Calculated properties

[B2GP-PLYP-D3(BJ)//ωB97X-D3(BJ)] gas-phase reaction e + TaOF2 → TaOF + F⁺ + 2e (remark: not checked against measurements): thermochemical reaction threshold ΔE(0 K) = 24.11 eV
[transition-state theory on CCSD(T)//PBE0-D3(BJ)] gas-phase reaction SeH(NEt2) → Se + HNEt2 (remark: not checked against measurements; the products need a change of spin): log10 of the high-pressure-limit rate constant in s⁻¹ at 200 °C = -1.6, log10 of the high-pressure-limit rate constant in s⁻¹ at 300 °C = 1.1, log10 of the high-pressure-limit rate constant in s⁻¹ at 400 °C = 2.9
[PBEsol on rescaled r2SCAN geometries (VASP)] germanium (space group Fd-3m), Pd interstitial at an extrinsic (111) SF, defect charge of 0 (remark: not checked against measurements): segregation energy E_seg for the most favourable site at or adjacent to the fault (negative for binding) = -0.072 eV
[harmonic transition-state theory on optB88-vdW//rev-vdW-DF2] decomposition of adsorbed BHOCH(CH2N(CH3)2)(CH3) to adsorbed 1-dimethylamino-2-propoxide and adsorbed BH on Cu(111), dmap: 1-dimethylamino-2-propoxide (remark: the same calculation in rev-vdW-DF2 missed its lab check on barriers): log10 of the forward rate constant in s⁻¹ at 200 °C = -2.8, log10 of the forward rate constant in s⁻¹ at 300 °C = -0.1, log10 of the forward rate constant in s⁻¹ at 400 °C = 1.9, log10 of the reverse rate constant in s⁻¹ at 300 °C, per site at unit coverages = 9.1
[r2SCAN (VASP)] elemental silicon (space group Fd-3m), substitutional As solute on the Si site at a coherent (111) twin boundary, q = 0, impurity together with the carrier it contributes, as at high dopant concentration: relaxation volume far from the fault = 0.1 Å³
[DLPNO-CCSD(T)/CBS//B3LYP-D4 plus ωB97M-V/SMD solvation with no outer waters and a literature proton hydration energy] acid dissociation [GaF2(H2O)4]⁺ ⇌ [GaF2(OH)(H2O)3] + H⁺ in water (remark: the same calculation in ωB97M-V/SMD missed its lab check; the method's mean absolute error on like measurements is 4.4 log units): pK_a at 25 °C = 4.6
[r2SCAN+rVV10] clean Pt(110), removal of one surface atom as Pt(g), 0.87 nm^2 surface supercell (remark: not checked against measurements; an upper bound; its electronic state is in doubt; r2SCAN+rVV10's magnetism here may be an artefact): lowest-energy removal cost among the sites examined, any ligands taken off the surface = 6.12 eV
[harmonic transition-state theory on r2SCAN+rVV10//rev-vdW-DF2] dissociation of adsorbed SiClCH3 into adsorbed CH3 and SiCl on the Si-terminated NiSi2(111) surface (remark: the same calculation in rev-vdW-DF2 missed its lab check on barriers): log10 of the forward rate constant in s⁻¹ at 200 °C = -1.2, log10 of the forward rate constant in s⁻¹ at 300 °C = 1.1, log10 of the forward rate constant in s⁻¹ at 400 °C = 2.8, log10 of the reverse rate constant in s⁻¹ at 300 °C, per site at unit coverages = -0.9
[optB88-vdW//r2SCAN+rVV10] clean TiN(100), reaction MoCl5 → MoCl4* + Cl* at a full inhibitor layer of ethanol (bound by EtOH → C2H5O* + ½ H2; 6.7 per nm²), simulation cell cross-section 1.78 nm² (remark: not checked against measurements; an unconfirmed saddle; the adsorbed precursor is ionized, so this holds only at about one per cell): activation barrier relative to the adsorbed state = 1.08 eV
[optB88-vdW//rev-vdW-DF2] reaction Mo((CH3)3CN)2(N(CH3)2)2(g) + 4 Si2Cl6(g) → MoSi2(s) + 6 SiCl4(g) + 2 CH3C(CH2)CH3(g) + 4 HCN(g) + 5 H2(g) (remark: this method missed its lab check, putting depositions too far uphill): electronic energy of reaction = 7.53 eV, reaction free energy at 200 °C with each gas at 1 bar = -1.81 eV, reaction free energy at 300 °C with each gas at 1 bar = -3.42 eV, reaction free energy at 400 °C with each gas at 1 bar = -5.03 eV
[r²SCAN] D513 Cu2Al3(11-20) with 7.8 O atoms per nm², deposited at random and annealed, arithmetic mean, n = 2 samples, simulation cell 142 Å² in area (remark: not checked against measurements; a wider cell would probably scatter more): k∥-conserving fraction of electron reflection = 0.49, interband reflection fraction for electrons = 0.30
[r2SCAN+rVV10] polar Pca2₁ phase of HfO2 with 6.25 cat.% Sn, fully relaxed, one Hf30Sn2O64 SQS, uniform shift-across (SA) switching path through Pbcm, O passing through the cation planes: V/N_cation at the transition state = 32.29 Å³, calculated bandgap energy (at the transition state) = 4.5 eV